Simulation summary

## HgxMg1−xS (x = 0.255) [F-43m], random-alloy phase
r2SCAN+rVV10 results
mixing enthalpy ΔH_mix: 3.5 meV/atom
alloy interaction parameter: 0.037 eV per shared site
calculated density: 3.62 g/cc
excess volume over the linear Vegard interpolation between end members: -0.2 %